With PBE, we obtain for trigonal ordered Ga0.75Al0.25N (P3m1) a lattice parameter along the a axis of 3.195 angstrom, a c-axis length of 10.39 angstrom, a theoretical density of 5.282 g/cc, an avg. NN distance rNN of 1.942 angstrom and a shortest interatomic distance d_min of 1.906 angstrom.